First-principles data

1. the gas-phase ligand exchange MoCp2Cl2 + AlH3 → MoHCpCl2 + AlH2Cp: ωB97M-V//ωB97X-D3(BJ) (remark: not checked against measurements) enthalpy of the singlet transition state for step 2 of 2 relative to the separated reactants at 298 K -11.6 kJ mol⁻¹
2. bare Ir(111), band of the C-C stretch of CH bonded to two C and Ru (mixed with the C-C stretch of CH2 bonded to two C; bend of CH bonded to two C and Ru; the higher in wavenumber of 2 such; 2 modes per cell) at the reacting site after the step Ru(EtCp)2 → C14H17Ru* + H* (Ru(EtCp)2 dissociates at a C-H bond of an ethyl's CH3), 1.0 nm² cell: r²SCAN+rVV10 (remark: the product may have lower forms) average interatomic distance in the bonds that stretch 1.428 Å, longitudinal interatomic force constant (Cartesian IFC) of the bond 27.4 eV/Å², relative contribution of the named vibration to the band 33 %
3. TiAlN₂ [#141], interstitial bromine diffusion, at the energy minimum Br displaces one N atom and sits on its lattice site: RPBE on rescaled r²SCAN geometries (remark: not checked against measurements; the small cell strains the interstitial, raising its energy; the small cell strains the saddle, raising its energy; a lower path may have been missed) Em (3D diffusion, without ZPE) 4.14 eV, energy barrier to diffusion in 3D with zero-point vibrational energy from r2SCAN 4.13 eV
4. the gas-phase oxidative addition Ni(CO)3 + PH3 → NiH(PH2)(CO)3: PW6B95-D3(BJ)//ωB97X-D3(BJ) (remark: the same calculation in ωB97M-V missed its lab check on transition metals' reaction enthalpies; a species has a lower, rearranged form) H(products) − H(reactants) at 298 K 51.0 kJ mol⁻¹